DFT results

Calculations on [Al(CH3CH(CH2)CH3)2(acac)](ad) → [Al(CH3CH(CH2)CH3)(acac)](ad) + CH3CH(CH2)CH3(ad) on CoAl(110) (Al/Co termination) (acac: acetylacetonate) with harmonic transition-state theory on RPBE//rev-vdW-DF2 (remark: the program warned about an electronic state; an earlier saddle may be higher) yield a log10(k_rev/s⁻¹) at 300 °C, per site at unit coverages of -3.6 and a log10 of the reaction probability per incident gas molecule at 300 °C of -24.6.
Calculations on the reaction Cu(P(CH3)3)(Cp)* + O* → Cu(cyclo[CCHCHCHCH])(P(CH3)3)* + OH* on Cu(111) with harmonic transition-state theory on rev-vdW-DF2 (remark: this method missed its lab check on barriers) yield a log10(k_rev/s⁻¹) at 300 °C, per site at unit coverages of 2.9.
With harmonic transition-state theory on optB88-vdW//rev-vdW-DF2, we obtain for the IrCl3(a) + SiCl3(a) → IrCl2(a) + SiCl4(a) step at the silicon-terminated (011) plane of IrSi (indexed with b < a < c) (remark: the same calculation in rev-vdW-DF2 missed its lab check on barriers; the barrier may be far too high, as the path may not begin at the reactant's lowest pose; the path may not begin at the reactant's pose; further bonds break past the saddle) a log10(k_rev/s⁻¹) at 300 °C, per site at unit coverages of 5.6.
With harmonic transition-state theory on optB88-vdW//rev-vdW-DF2, we obtain for the reaction SiFI3* → SiI3* + F* on Si-terminated tetragonal MoSi2(112) (remark: the same calculation in rev-vdW-DF2 missed its lab check on barriers; the path may rise further; a lower path, on which other bonds change too, may exist; the barrier may be far too high, as the path may not begin at the reactant's lowest pose; only an estimate, as no saddle converged) a log10(k_rev/s⁻¹) at 300 °C, per site at unit coverages of -7.6 and a log10 of the reaction probability per incident gas molecule at 300 °C of -5.4.
With harmonic transition-state theory on optB88-vdW//rev-vdW-DF2, we obtain for the reaction Co(tmeda)Cl2* → Co(CH3N(CH3)CH2CHN(CH3)CH3)Cl2* + H* on Si-terminated CoSi2(111) (tmeda: tetramethylethylenediamine) (remark: the same calculation in rev-vdW-DF2 missed its lab check on barriers; a bond is so stretched that an adsorbate may be little more than its pieces; the path may rise further; the barrier may be too low, as DFT didn't follow the whole path; only an estimate, as no saddle converged) a log10(k_rev/s⁻¹) at 300 °C, per site at unit coverages of -4.9.
With harmonic transition-state theory on rev-vdW-DF2, we obtain for the surface reaction AlH(CH3)2F* + IrF5* ⟶ Al(CH3)2F* + IrHF5* on the Al/Ir-terminated IrAl(110) slab (remark: this method missed its lab check on barriers; a lower minimum than the products' lies just after the saddle; only an estimate, as no saddle converged) a log10(k_rev/s⁻¹) at 300 °C, per site at unit coverages of 13.1.
Calculations on the elementary step NH3* + O* → NH2* + OH* on N/Ti-terminated TiN(100) with harmonic transition-state theory on r2SCAN+rVV10//rev-vdW-DF2 (remark: the same calculation in rev-vdW-DF2 missed its lab check on barriers; no saddle was found on the path) yield a log10(k_rev/s⁻¹) at 300 °C, per site at unit coverages of 13.1.
With harmonic transition-state theory on optB88-vdW//rev-vdW-DF2, we obtain for the reaction H2O* + O* → 2 OH* on Ni/Si-terminated NiSi(111) (remark: the same calculation in rev-vdW-DF2 missed its lab check on barriers) a log10(k_rev/s⁻¹) at 300 °C, per site at unit coverages of 3.7.
Calculations on the reaction Ru(PhEt)(chd)* → Ru(PhEt)* + chd* on Ru(10-15) (PhEt: ethylbenzene, chd: 1,3-cyclohexadiene) with harmonic transition-state theory on optB88-vdW//rev-vdW-DF2 (remark: the same calculation in rev-vdW-DF2 missed its lab check on barriers) yield a log10(k_rev/s⁻¹) at 300 °C, per site at unit coverages of 1.0 and a log10 of the reaction probability per incident gas molecule at 300 °C of 0.0.
Calculations on the surface reaction SiCl3I* → SiCl3* + I* on the Si-terminated PtSi(011) surface (axes b < a < c) with harmonic transition-state theory on RPBE//rev-vdW-DF2 yield a log10(k_rev/s⁻¹) at 300 °C, per site at unit coverages of -5.0 and a log10 of the reaction probability per incident gas molecule at 300 °C of -11.3.
With harmonic transition-state theory on r2SCAN+rVV10//rev-vdW-DF2, we obtain for the reaction SiH3OC(CH3)(CHC(CH3)(O))* → SiH2OC(CH3)(CHC(CH3)(O))* + H* on Rh(211) (remark: the same calculation in rev-vdW-DF2 missed its lab check on barriers; it probably has a faster way to split; the saddle is mainly another motion than the bond's breaking; the slab's lower magnetic state isn't used) a log10(k_rev/s⁻¹) at 300 °C, per site at unit coverages of -7.9 and a log10 of the reaction probability per incident gas molecule at 300 °C of 0.0.
Calculations on SiHF2* → SiHF* + F* on the Si-terminated NbSi2(10-12) surface with harmonic transition-state theory on r2SCAN+rVV10//rev-vdW-DF2 (remark: the same calculation in rev-vdW-DF2 missed its lab check on barriers; the surface itself rearranges) yield a log10(k_rev/s⁻¹) at 300 °C, per site at unit coverages of 8.4.
With harmonic transition-state theory on optB88-vdW//rev-vdW-DF2, we obtain for IrF* dissociation to Ir* and F* on Ir(111) at a preadsorbed Si coverage of 16.5 nm⁻² (in-plane cell area 1.03 nm²) (remark: the same calculation in rev-vdW-DF2 missed its lab check on clean surfaces' barriers; the surface itself rearranges; the layer has a lower arrangement that the search missed; the barrier may be far too high, as the path may not begin at the reactant's lowest pose; counts from the reactant's rearranged layer; the top may be too high, as its layer is in a higher form than the reactant's; the layer is metastable) a log10(k_rev/s⁻¹) at 300 °C, per site at unit coverages of -6.5.
Calculations on the reaction SiBrCl3* → SiBrCl2* + Cl* on Sc/Si-terminated ScSi(010) (axes c < a < b) with harmonic transition-state theory on r2SCAN+rVV10//rev-vdW-DF2 (remark: the same calculation in rev-vdW-DF2 missed its lab check on barriers; the program warned about an electronic state; it probably has a faster way to split; no saddle, as the path falls straight to the products; a reactant or product has no intact minimum) yield a log10(k_rev/s⁻¹) at 300 °C, per site at unit coverages of -22.3.
With harmonic transition-state theory on r2SCAN+rVV10//rev-vdW-DF2, we obtain for detachment of acac from SiH3 in SiH3OC(CH3)(CHC(CH3)(O))* on Mo(110), with both fragments remaining adsorbed (acac: acetylacetonate) (remark: the same calculation in rev-vdW-DF2 missed its lab check on barriers; it probably has a faster way to split) a log10(k_rev/s⁻¹) at 300 °C, per site at unit coverages of 4.1 and a log10 of the reaction probability per incident gas molecule at 300 °C of 0.0.
Calculations on the reaction dmap* → CH3N(CH3)CH2CH(CH2)O* + H* on Al-terminated θ-CuAl2(001) (dmap: 1-dimethylamino-2-propoxide) with harmonic transition-state theory on r2SCAN+rVV10//rev-vdW-DF2 (remark: the same calculation in rev-vdW-DF2 missed its lab check on barriers; the surface itself rearranges) yield a log10(k_rev/s⁻¹) at 300 °C, per site at unit coverages of 2.7.